monoclinic Ca2HfVO6 (P2_1/c) was studied in r2SCAN+U, where its heat of formation equals -3.32 eV/atom.
Within r2SCAN, orthorhombic SrMg4In (Pmma) is found to have a heat of formation of -0.15 eV/atom.
Within r2SCAN+rVV10, monoclinic NpH2F4 (P2/m) is found to have a heat of formation of -2.78 eV/atom.
Experiment gives FeWO4 (P2/c) a formation enthalpy of -1190 kJ/mol (298 K). ferberite (FeWO4) (P2/c) was studied in r2SCAN+U, where its heat of formation equals -2.04 eV/atom.